We ran SevenNet-l3i5 (machine-learned potential) on La4Ti2N4TeS3 (Amm2) and found that its volume is 19.3 Å³/atom. When the MoZn₃(111) surface (Pm3̄m) (4.4 Å film) is calculated with PBEsol, the work function is 4.47 eV.